Q: What does r2SCAN+rVV10 give for one Cl atom on free-standing bicrystalline graphene with a 21.8° misorientation (pentagon-heptagon tilt boundary) (remark: bonds of the sheet break open; a lower site may be missing; the atom probably desorbs more easily than it passes)?
A: The ZPVE correction to the penetration barrier from the adsorption site is 0.05 eV.